Q: What does DFT (PBEsol) give for CoFeMoPt (space group P4/nmm) ((1,1) superlattice)?
A: The net magnetic moment is 0.91 μB per atom.